Simulation summary

Task: estimate the r2SCAN+rVV10 result for a wurtzite-type AlN(0001) capacitor with O-terminated RuO2(101) electrodes at zero bias (8 cation planes thick, rutile RuO2 strained to fit the film, single domain, polarized from bottom to top, with one N moved from the film's outermost layer into the electrode at the top interface, one per 50 Å², neutral cell, planes counted from the interface that the polarization points away from) (remark: not checked against measurements; an electrode reconstructed).
Answer: out-of-plane polar cation-anion offset in cation plane 1 1.12 Å, out-of-plane polar cation-anion offset in cation plane 2 0.55 Å, out-of-plane polar cation-anion offset in cation plane 3 0.56 Å, out-of-plane polar cation-anion offset in cation plane 4 0.56 Å, out-of-plane polar cation-anion offset in cation plane 5 0.56 Å and out-of-plane polar cation-anion offset in cation plane 6 0.56 Å

Task: estimate the r2SCAN+rVV10 result for a shorted capacitor of wurtzite Al0.67Sc0.33N (0001) between Ti-ended TiN(111) electrodes (8 cation planes thick, ordered alloy with zigzag chains of the rarer cation, rock-salt TiN strained to fit the film, abrupt single-domain model, with 1/3 H added for each outermost cation at its top interface, polarized toward the top interface, planes counted from the interface that the polarization points away from) (remark: not checked against measurements; the electrode is strained by up to 5.6%).
Answer: out-of-plane polar cation-anion offset in cation plane 1 0.62 Å, out-of-plane polar cation-anion offset in cation plane 2 0.52 Å, out-of-plane polar cation-anion offset in cation plane 3 0.52 Å, out-of-plane polar cation-anion offset in cation plane 4 0.53 Å, out-of-plane polar cation-anion offset in cation plane 5 0.53 Å and out-of-plane polar cation-anion offset in cation plane 6 0.53 Å

Task: estimate the r2SCAN+rVV10 result for a shorted capacitor of wurtzite Al0.67Sc0.33N (0001) on Mo(110) and under W(110) (8 cation planes thick, ordered alloy with zigzag chains of the rarer cation, bcc Mo and bcc W strained to fit the film, abrupt single-domain model, polarized away from the top interface, planes counted from the interface that the polarization points away from) (remark: not checked against measurements).
Answer: out-of-plane polar cation-anion offset in cation plane 1 0.54 Å, out-of-plane polar cation-anion offset in cation plane 2 0.52 Å, out-of-plane polar cation-anion offset in cation plane 3 0.52 Å, out-of-plane polar cation-anion offset in cation plane 4 0.52 Å, out-of-plane polar cation-anion offset in cation plane 5 0.52 Å and out-of-plane polar cation-anion offset in cation plane 6 0.52 Å